First-principles data

Si diffusion along the Σ13 (510)[001] symmetric tilt grain boundary in fcc Al | RPBE (remark: the same calculation in r2SCAN missed its lab check; may depend on the cell's width) | migration barrier of the Si interstitial or interstitialcy (along [001]): 0.19 eV